Computed values

When ordered GaTe0.5Se0.25S0.25 [#156] is calculated with PBE+D3(BJ), the volume is 26.4 A^3/atom. When Fe2Co3Ni3 [#115] is calculated with r2SCAN+rVV10 (remark: doubtful: it includes the strain energy of another functional's geometry), the E_form is -0.08 eV per atom. We ran DFT-PBE on ordered SnGe1.5Si0.5N4 [#5] and found that its shortest Si–neighbor distance in the first coordination shell is 1.768 Å and its maximum first-shell bond length around silicon is 1.768 Å. When a 2D sheet of BiSbTe3 (biaxial in-plane strain ε = +1.5%) is calculated with r2SCAN+D4 (remark: doubtful), the EA is 4.50 eV.